HSE06 predicts that Al on Zr's site next to N on O's site in HfZrO4 (space group Pc) (polar orthorhombic phase, Hf and Zr in alternate (001) planes, charge +3, spin 1/2, on the O site with 1 Hf and 2 Zr at a mean 2.11 Å, about C1 symmetry, nucleus: Zr with 7 O at 2.09 to 2.30 Å, 3.01 Å from the atom with the most spin) has a CQ(⁹¹Zr) of 22.0 MHz, an asymmetry parameter η of 0.57, a spin density integrated over the atom's Voronoi cell of 0.002 electrons, a s-orbital spin population in the atom's PAW sphere of 0.001 electrons and a d contribution to the site's PAW-sphere spin magnetisation of 0.001 electrons.
PBEsol predicts that the band of the Ga-O stretch of OH bonded to Ga (mixed with the bend of OH bonded to two Zn; the lower in wavenumber of 2 such; 2 modes per cell) at the reacting site before the step O-H* + MoO2Cl2 → O-MoO2Cl* + HCl on a-InGaZnO4 with 6.9 surface OH sites per nm² (computational cell 1.2 nm² in area) (remark: not checked against measurements; one small patch, and a learned potential made the glass; rough, from few k-points) has a total in-plane IR intensity per cell (both components added) of 43 km/mol.
r2SCAN+rVV10 gives adsorbed Mo(C6H6)2 on bare Ru(0001) (not dissociated, surface concentration 0.99E14 cm-2) (remark: partly dissociated, with a bond stretched by over 18%; at best metastable, as a reacted form is lower in r2SCAN+rVV10) a maximum adsorption-induced Mo–C bond length change of 2.393 angstrom, a maximum adsorption-induced C–C bond length change of 0.067 angstrom and a maximum adsorption-induced C–H bond length change of 0.025 angstrom.
LAK on r2SCAN geometries gives an O atom (bonded to 3 In and 1 Zn; to 2 In and 1 Zn without the defect; 2.52 Å from the defect) at an O vacancy with one H 2.3 Å away (charge -1; as H on metal; the missing O was bonded to 1 In and 2 Ga; the metals nearest to the vacant site are Ga at 1.7 Å, In at 1.7 Å, Ga at 2.2 Å, Zn at 3.2 Å and In at 3.2 Å) in a-InGaZnO (In:Ga:Zn = 2:1:1) (remark: such values missed their lab check; a learned potential made the glass; it may ionize in a larger cell; metals trap two of the electrons, and in HSE06 such forms are almost never as stable as charge +1; the sign means little, as η is near 1) a nuclear quadrupole coupling constant C_Q of ¹⁷O of -3.42 MHz.
optB86b-vdW on r2SCAN geometries predicts that sodium diffusing by the vacancy mechanism in orthorhombic iridium monosilicide (IrSi) (space group #62) (substitutional on the Si site, paired with a Si vacancy, b < a < c setting) (remark: not checked against measurements; may not be converged with the cell's size; the host rearranges differently round the pair and the lone vacancy) has an impurity–vacancy binding energy (positive if attractive) of 1.16 eV.
PBEsol ΔSCF on r2SCAN+rVV10 geometries gives an F atom (bonded to Mo, and to Hf of the surface; one of 3 alike) of intact adsorbed MoF6 on fluorine-terminated m-HfO2(001) with a bridging F density of 7.6 nm⁻² (surface coverage 0.95 nm⁻²) (remark: its lab check passed, but had no case like this; one of several forms of this termination; the surface is metastable, as it has a lower form; partly dissociated, with a bond stretched by over 18%; at best metastable, as a reacted form is lower) an EB(F 1s) (adsorbate-free surface E_vac = 0, calibrated to one experimental line) of 691.00 eV.
harmonic transition-state theory on RPBE//rev-vdW-DF2 gives the reaction MoCp2Cl2* → Mo(cyclo[CCHCHCHCH])CpCl2* + H* on Mo(110) precovered with 5.7 CH3 per nm² (slab area 1.75 × 10⁻¹⁴ cm² per cell) (remark: any barrier to entering the layer is left out; may be too fast, as any rise to the separated fragments isn't counted) a log10(reaction probability per collision from the gas) at 300 °C, site blocking by the layer ignored of -17.6.
HSE06 gives Cu on In's site in zinc-blende InP (space group F-43m) (net spin 2 μB at charge 0 and 1 μB at charge -1) (remark: from an extrapolated curve; such barriers missed their lab check, and real ones can be far lower) an electron capture barrier Eb (classical, CCD, initial charge state q = 0) of 2.25 eV, a classical h⁺ capture barrier (CCD curve crossing, q_initial = -1) of 0.07 eV and a Marcus barrier for hole capture in charge state -1 of 0.05 eV.
rev-vdW-DF2 gives an ordered monolayer of the sulfonic acid C4H10O3S (R-SO3H → RSO3* + ½ H2, R = butyl) on pristine (111) facet of Pt (areal density 4.28 nm⁻², 2-molecule supercell) (remark: not checked against measurements) a bare-surface work function Φ0 of 5.99 eV.
optB88-vdW on rev-vdW-DF2 geometries predicts that an ordered monolayer of the carboxylic acid C13H23F3O2 (R-COOH → RCOO* + H*, R = 12,12,12-trifluorododecyl, H* on a surface anion) on bare anatase TiO2(101) (3.45 molecules per nm², 2 per cell) (remark: not checked against measurements) has a SAM formation energy per molecule vs the unfunctionalized surface and gas-phase precursor (negative if exothermic) of -2.78 eV.
LAK on r2SCAN geometries gives an O atom (bonded to 1 Ga and 2 Zn; to 1 Ga and 3 Zn without the defect; 2.73 Å from the defect) at an O vacancy (charge 0; the missing O was bonded to 1 Ga and 3 Zn; nearest metals Ga at 1.6 Å, Zn at 1.7 Å, Zn at 1.8 Å, Zn at 2.7 Å and Zn at 3.0 Å) in amorphous In-Ga-Zn oxide (In:Ga:Zn = 1:3:6) (remark: such values missed their lab check; a learned potential made the glass) a nuclear quadrupole coupling constant C_Q of ¹⁷O of 3.02 MHz.
TASK predicts that a near-interface V_As in a pseudomorphic Al0.25Ga0.75As/GaAs(001) heterostructure (GaAs side of interface 1, depth 3.5 Å, 4 Ga first neighbours) (remark: one site in one model; a metastable level in HSE06; the defect moves or rebonds away from this site; not converged with the cell's size; the same calculation in HSE06 missed its lab check) has an ε(-1/-2) − E_VBM, GaAs of 1.00 eV and an ε(-2/-3) − E_VBM, GaAs of 0.57 eV.